Crystal; Symmetry; System; Theory; Remark; Result
the reaction CHNH* → HCN* + H* on Hf/N-terminated HfN(100); -; -; rev-vdW-DF2; "this method missed its lab check; the program warned about an electronic state"; forward barrier Ea,fwd, referenced to the adsorbed reactant 1.40 eV
amorphous indium gallium zinc oxide with an atomic ratio of In:Ga:Zn = 5:1:6; -; "O atom (bonded to 4 Zn; 2.75 Å from the defect) at interstitial H (charge +1; as a hydroxyl; nearest metals Zn at 2.5 Å, Zn at 2.6 Å, In at 2.6 Å, In at 2.6 Å and In at 2.8 Å)"; r2SCAN; "such values missed their lab check; a learned potential made the glass"; "¹⁷O NMR quadrupolar coupling parameter C_Q -2.73 MHz; EFG tensor asymmetry 0.87"
gas-phase ion-pair formation e⁻ + Mo(PMe3)2 → Mo(PMe3)⁻ + PMe3⁺ + e⁻; -; -; ωB97M-V//ωB97X-D3(BJ); not checked against measurements; 0 K thermochemical threshold energy 8.69 eV
single substitutional P impurity in the surface plane of Rh(100); -; -; RPBE on rescaled rev-vdW-DF2 geometries; the same calculation in rev-vdW-DF2 missed its lab check on pure metals; "E_form(P_Rh) with respect to PH3(g) − 3/2 H2(g) and solid Rh -1.35 eV; seg. energy (ref. like site at depth 3.7 Å, negative favors this site) -1.46 eV"
amorphous indium gallium zinc oxide with an atomic ratio of In:Ga:Zn = 3:1:1; -; "O atom (bonded to 2 In and 2 Zn; 3.87 Å from the defect) at interstitial H (charge -1; as a hydroxyl; nearest metals In at 2.5 Å, Zn at 2.7 Å, In at 2.7 Å, In at 2.8 Å and Zn at 3.1 Å)"; r2SCAN; "not checked against measurements; a learned potential made the glass; it may ionize in a larger cell; metals trap two of the electrons, and in HSE06 such forms are almost never as stable as charge +1; without the cell's charged background, about 0.2 eV higher per unit of positive charge; with the core hole its sign may differ"; "O 1s XPS binding energy shift (initial-state approximation) referenced to the mean of all O sites in the defect-free film -0.17 eV; O 1s BE shift (initial state only, same atom, defective minus pristine) 0.08 eV"
ZnInGaO4; R3m; As on Ga's site, ordered model, neutral, 1e20 defects/cm³, averaged over directions; PBEsol (partly with r2SCAN force constants) + T-matrix and Boltzmann transport; "the same calculation in r2SCAN missed its lab check; the real, disordered material conducts heat much less well"; "lattice thermal conductivity (T = 300 K, boundary mean free path Λb = 20 nm) 4.55 W/m-K; lattice thermal conductivity (T = 300 K, boundary mean free path Λb = 100 nm) 7.27 W/m-K; lattice thermal conductivity (T = 300 K, boundary mean free path Λb = 1000 nm) 11.8 W/m-K"
wurtzite Al0.75Sc0.25N with Gd on 4.17% of the cation sites; -; stress-free, one quasi-random Al34Sc12Gd2N48 cell; r2SCAN+rVV10; -; "ECN(N) 3.7; mean bond length at N sites 1.938 Å"
two-atom system of uncharged Be and Pd in free space; -; lowest electronic state found, relative to the separate atoms; scalar-relativistic CCSD(T); not checked against measurements; "two-body interaction energy at 0.125 Å separation 8472.6 eV; two-body interaction energy at 0.15 Å separation 6139.1 eV; two-body interaction energy at 0.2 Å separation 3622.5 eV; two-body interaction energy at 0.25 Å separation 2338.2 eV; two-body interaction energy at 0.3 Å separation 1554.5 eV; two-body interaction energy at 0.35 Å separation 1058.5 eV"
formation of the O⁺ fragment ion from gaseous CH3OO⁺ by neutral loss of OCH3; -; parent molecule: methylperoxyl radical; ωB97M-V//ωB97X-D3(BJ); "not checked against measurements; unsure, as CCSD(T) disagrees; the ion is at best metastable"; 0 K dissociation energy 6.28 eV
the gas-phase dissociative electron attachment e⁻ + SnClBr → SnCl⁻ + Br; -; -; PBE0-D3(BJ)//ωB97X-D3(BJ); not checked against measurements; 0 K thermochemical threshold energy 2.02 eV
gas-phase dissociative electron attachment e⁻ + disilazane → SiH3NH + SiH3⁻; -; -; r2SCAN-D4//ωB97X-D3(BJ); not checked against measurements; 0 K thermochemical threshold energy 3.02 eV
homogeneous gas-phase protolytic reaction between Ga(C2H5)3 and CH3OH producing Ga(C2H5)2(CH3O) and C2H6; -; -; transition-state theory with Eckart tunneling on ωB97M-V//ωB97X-D3(BJ); this method missed its lab check on rates; "log10 rate constant (cm3 molecule-1 s-1, 100 °C, high-P limit) -18.9; log10 rate constant (cm3 molecule-1 s-1, 200 °C, high-P limit) -18.1; log10 rate constant (cm3 molecule-1 s-1, 300 °C, high-P limit) -17.4; log10 rate constant (cm3 molecule-1 s-1, 400 °C, high-P limit) -17.0"
the gas-phase dissociation Se(NH2)(NEtMe)⁺ → Se(NH2)⁺ + NEtMe; -; -; ωB97M-V//ωB97X-D3(BJ); "not checked against measurements; spin-contaminated; the ion is at best metastable"; 0 K dissociation energy 3.11 eV
In 6-mer on monolayer hexagonal BN; -; unreacted with the surface; PBEsol; the same calculation in r2SCAN+rVV10 missed its lab check; energy of the heaped or upright form less the flat-lying form -0.37 eV
quartz (O2Si); P3221; F_{O}-V_{Si} complex, charge -3; r2SCAN; -; "Bader charge on a single O atom at 0.8 Å from the defect centre -1.61 e; average Bader charge of 2 Si atoms 1.7 Å from the defect center 3.22 e; Bader charge on a single O atom at 2.0 Å from the defect centre -1.60 e; Bader charge on a single O atom at 2.5 Å from the defect centre -1.60 e; Bader charge on a single O atom at 2.6 Å from the defect centre -1.62 e; Bader charge on a single O atom at 2.9 Å from the defect centre -1.62 e"
alpha-Al2O3; R-3c; P_{O}, neutral, 1 unpaired electron, averaged over directions; PBEsol (partly with r2SCAN force constants) + T-matrix and Boltzmann transport; "the same calculation in r2SCAN missed its lab check; leaves out scattering by the defect's spin or reorientation"; "lattice heat conductivity for 1 × 10¹⁷ defects per cubic centimetre at 300 K 36.4 W/m-K; κL at 300 K with 1 × 10¹⁸ defects/cm³ 36.3 W/m-K; lattice thermal conductivity at 300 K for a defect concentration of 1 × 10¹⁹ cm⁻³ 35.0 W/m-K; κ_latt(300 K) at a defect concentration of 1×10²⁰ cm⁻³ 27.4 W/m-K; 300 K lattice thermal conductivity at a defect density of 1E21 cm-3 14.0 W/m-K"